Ca2TiSe4 in P1 was studied in DFT (r2SCAN) (remark: the magnetic order is undecided), where its highest magnetic moment on any atom equals 0.30 Bohr magnetons, its saturation magnetic polarisation Js equals 0.01 T, its spin polarization ratio at the Fermi energy (absolute value) equals 5 % and its energy gain of the FM state over the most stable alternative spin configuration equals 0.0 meV per magnetic atom.
Within DFT (r2SCAN), Y2TiAl in No. 51 is found to have a highest magnetic moment on any atom of 0.93 Bohr magnetons, a saturation magnetic polarisation Js of 0.00 T, a spin polarization ratio at the Fermi energy (absolute value) of 0.00 % and an energy gain of the FM state over the most stable alternative spin configuration of -22 meV per magnetic atom.
Within DFT (r2SCAN), SrMg2Ge in No. 131 (remark: the magnetic order is undecided) is found to have a highest magnetic moment on any atom of 0.06 Bohr magnetons, a saturation magnetic polarisation Js of 0.04 T and a spin polarization ratio at the Fermi energy (absolute value) of 54 %.
Within DFT (r2SCAN), Hf2NbFe in No. 129 is found to have a highest magnetic moment on any atom of 1.28 Bohr magnetons, a saturation magnetic polarisation Js of 0.00 T and a spin polarization ratio at the Fermi energy (absolute value) of 1 %.
Within DFT (r2SCAN), Nd2V3O10 in I4/mmm (remark: 4f moments left out; the magnetic order is undecided) is found to have a highest magnetic moment on any atom of 0.48 Bohr magnetons, a saturation magnetic polarisation Js of 0.04 T, a spin polarization ratio at the Fermi energy (absolute value) of 80 % and an energy gain of the FM state over the most stable alternative spin configuration of 1 meV per magnetic atom.
Within DFT (r2SCAN), TiIn2Sn in P-62m is found to have a highest magnetic moment on any atom of 0.79 Bohr magnetons, a saturation magnetic polarisation Js of 0.00 T, a spin polarization ratio at the Fermi energy (absolute value) of 0.00 % and an energy gain of the FM state over the most stable alternative spin configuration of -18 meV per magnetic atom.
Sc2VTe5 in No. 15 was studied in r2SCAN+rVV10, where its highest magnetic moment on any atom equals 2.60 Bohr magnetons, its saturation magnetic polarisation Js equals 0.00 T and its energy gain of the FM state over the most stable alternative spin configuration equals -3 meV per magnetic atom.
Within DFT (r2SCAN), Mn2MoO5 in I41/amd is found to have a highest magnetic moment on any atom of 4.08 Bohr magnetons, a saturation magnetic polarisation Js of 0.00 T and an energy gain of the FM state over the most stable alternative spin configuration of -80 meV per magnetic atom.
Ce2MnSe4 in No. 7 was studied in DFT (r2SCAN), where its highest magnetic moment on any atom equals 4.18 Bohr magnetons and its saturation magnetic polarisation Js equals 0.00 T.
Within hybrid DFT (HSE06), LiMnF4 in No. 14 is found to have a highest magnetic moment on any atom of 3.25 Bohr magnetons, a saturation magnetic polarisation Js of 0.00 T and an energy gain of the FM state over the most stable alternative spin configuration of -3 meV per magnetic atom.
La3MnBi5 in No. 193 was studied in DFT (r2SCAN), where its highest magnetic moment on any atom equals 4.19 Bohr magnetons, its saturation magnetic polarisation Js equals 0.16 T, its spin polarization ratio at the Fermi energy (absolute value) equals 29 % and its energy gain of the FM state over the most stable alternative spin configuration equals 63 meV per magnetic atom.
Fe4GeO8 in No. 187 was studied in r2SCAN+U, where its highest magnetic moment on any atom equals 3.67 Bohr magnetons, its saturation magnetic polarisation Js equals 0.00 T and its energy gain of the FM state over the most stable alternative spin configuration equals -226 meV per magnetic atom.
Within r2SCAN+U, Fe10V9O30 in P1 is found to have a highest magnetic moment on any atom of 3.90 Bohr magnetons, a saturation magnetic polarisation Js of 0.81 T and an energy gain of the FM state over the most stable alternative spin configuration of -106 meV per magnetic atom.
Gd2Zn2O5 in Pnma was studied in DFT (r2SCAN), where its highest magnetic moment on any atom equals 6.84 Bohr magnetons, its saturation magnetic polarisation Js equals 0.00 T and its energy gain of the FM state over the most stable alternative spin configuration equals -2 meV per magnetic atom.
Within r2SCAN+U, Sr2YCrO5 in P-421m is found to have a highest magnetic moment on any atom of 2.30 Bohr magnetons, a saturation magnetic polarisation Js of 0.00 T and an energy gain of the FM state over the most stable alternative spin configuration of -51.1 meV per magnetic atom.
Within DFT (r2SCAN), VSi2P4 in No. 160 (remark: the magnetic order is undecided) is found to have a highest magnetic moment on any atom of 0.91 Bohr magnetons, a saturation magnetic polarisation Js of 0.09 T and an energy gain of the FM state over the most stable alternative spin configuration of 0.0 meV per magnetic atom.